First-principles data

hexagonal Mg3MnH7 (space group P6_3/mmc, #194)
functional: r2SCAN meta-GGA
Mn–H nearest-neighbor distance: 1.62 Å
Mg–H nearest-neighbor distance: 1.88 Å

orthorhombic Ti2ZnO (space group Cmcm, #63)
functional: r2SCAN meta-GGA
Ti–O nearest-neighbor distance: 2.05 Å
NN Zn–Zn separation: 2.45 Å